| compound | symmetry | method | result |
|---|---|---|---|
| V4Mo3 | R-3m | MACE-MPA-0 (machine-learned potential) | bulk modulus 256 GPa |
| Cs2Sc2Bi2S | I4/mmm | DFT-HSE06 | theoretical electronic band gap 0.00 eV |